DFT results

Q: What does CAM-B3LYP+SOC give for Ba₄Si₂Se₃S₅ (P1) (remark: doubtful: it includes the strain energy of another functional's geometry)?
A: The ΔH_mix relative to Ba₂SiSe₄ (P21/m) and Ba₂SiS₄ (P21/m) is 21.24 meV atom⁻¹.